First-principles data

With DFT (r2SCAN), we obtain for Zn3Ba (#194) a distance between nearest zinc atoms of 2.62 Å and a first-neighbor distance r(Ba–Zn) of 3.50 Å.
Calculations on BaCaTa2O7 (Immm) with DFT (r2SCAN) yield a first-neighbor distance r(Ta–O) of 1.86 Å, a first-neighbor distance r(Ca–O) of 2.44 Å and a first-neighbor distance r(Ba–O) of 2.70 Å.